Simulation summary

r²SCAN predicts that the Ta_Al substitution at the CSL Σ5 (310)[001] symmetric tilt boundary in θ CuAl2 (Al substitutional site, 1.4 Å off the boundary plane, 1 solute/0.91 nm²) (remark: not checked against measurements) has a bulk-to-segregation-site energy difference for the solute, substitutional in bulk CuAl2 as reference (negative = exothermic segregation) of -0.28 eV.